crystal; system; theory; remark; Ti 2p3/2 core-level shift with respect to the substrate line [eV]
hydroxylated (001) surface of anatase TiO₂ with 4.7 terminal OH groups per nm²; "surface Ti atom (bonded to 5 O, and to N of the adsorbate; 1.5 Å below the adsorbate-free surface's top heavy atom) beside intact adsorbed trimethyl(pyrrolidino)silane, 0.78 nm⁻² coverage"; PBEsol ΔSCF on r2SCAN+rVV10 geometries; "its lab check passed, but had no case like this; the real surface's full reconstruction is left out; at best metastable, as a reacted form is lower; less sure for a transition metal in a compound"; -0.16